PET-OMat-S (machine-learned potential) predicts that MnCo7 in P4/mmm has a lowest zone-centre optic mode frequency (negative when imaginary) of 141.2 cm-1. PET-OMat-S (machine-learned potential) predicts that Ba2ZrTe4 in I4/mmm has a lowest zone-centre optic mode frequency (negative when imaginary) of -42.53 cm-1. DFT (PBE) gives NiSi2 in Fm-3m (under uniaxial strain of -4.5% in the [001] direction) a lowest zone-centre optic mode frequency (negative when imaginary) of 296.3 cm-1. PET-OMat-S (machine-learned potential) predicts that a sheet of Sn2STe (+4% biaxial strain in its plane) has a lowest zone-centre optic mode frequency (negative when imaginary) of -115.7 cm-1. DFT (PBEsol) predicts that Mg4HfN4 in P-43m has a lowest zone-centre optic mode frequency (negative when imaginary) of 200.9 cm-1, an average ε∞ of 5.596, a n_avg (long-wavelength limit, mean over directions) of 2.366 and a Δn (ne − no) of 0.000. DFT (PBEsol) gives AgCoO2 in R-3m (shear strain of +3% between the [0001] and [11-20] directions) a lowest zone-centre optic mode frequency (negative when imaginary) of 89.23 cm-1. MACE-MPA-0 (machine-learned potential) gives AuCrS2 in P-3m1 a lowest zone-centre optic mode frequency (negative when imaginary) of -78.57 cm-1. PET-OMat-S+D3(BJ) (machine-learned potential) gives PbCdI4 in P3m1 a lowest zone-centre optic mode frequency (negative when imaginary) of 15.66 cm-1. rigid-ion Morse (force field) predicts that ZnGe2O5 in P-1 has a lowest zone-centre optic mode frequency (negative when imaginary) of 118.0 cm-1. DFT (LDA) gives beta-GaSe in P63/mmc a lowest zone-centre optic mode frequency (negative when imaginary) of 11.71 cm-1. PBE+D3(BJ) gives wurtzite GaAs in P63mc (under biaxial strain of +2.4% in the (0001) plane, other dimensions fixed) a lowest zone-centre optic mode frequency (negative when imaginary) of 53.74 cm-1. PET-OMat-S (machine-learned potential) predicts that KMgNdHg in F-43m has a lowest zone-centre optic mode frequency (negative when imaginary) of 49.79 cm-1. PET-OMAD-S (machine-learned potential) gives Pb4Te2SeS in Cm a lowest zone-centre optic mode frequency (negative when imaginary) of 13.52 cm-1. PW91 gives GaInAsN in R3m a lowest zone-centre optic mode frequency (negative when imaginary) of 49.35 cm-1. EAM (force field) gives Fe2PdPt in P3m1 a lowest zone-centre optic mode frequency (negative when imaginary) of 64.70 cm-1. SevenNet-0 (machine-learned potential) gives Mg3CdO4 in Pm-3m (using the Mg3ZnO4 cell parameters) a lowest zone-centre optic mode frequency (negative when imaginary) of 68.33 cm-1. DFT (PBEsol) predicts that osbornite (TiN) (uniaxial ε_[110] = +1.5%, ε⊥ = 0) has a lowest zone-centre optic mode frequency (negative when imaginary) of 508.4 cm-1. DFT (PBE) gives a sheet of AgGaSSe (on the lattice of InGaSSe) a lowest zone-centre optic mode frequency (negative when imaginary) of 21.52 cm-1. DFT (LDA) gives MoAsBr in R3m (pressure: 2 GPa) a lowest zone-centre optic mode frequency (negative when imaginary) of 151.6 cm-1. DFT (r2SCAN) gives Ba2LaTaO6 in R-3 ((0001)-plane biaxial strain: +4.5%) a lowest zone-centre optic mode frequency (negative when imaginary) of 74.17 cm-1. DFT (r2SCAN) gives NbZrN2 in P4/mmm a lowest zone-centre optic mode frequency (negative when imaginary) of 122.8 cm-1. DFT (r2SCAN) gives HfNbN2 in P-6m2 a lowest zone-centre optic mode frequency (negative when imaginary) of 133.7 cm-1. PET-OMat-S (machine-learned potential) predicts that PbZn4Se5 in I4/mmm has a lowest zone-centre optic mode frequency (negative when imaginary) of -107.0 cm-1. optB88-vdW predicts that CoV2 in Fm-3m has a lowest zone-centre optic mode frequency (negative when imaginary) of 216.5 cm-1.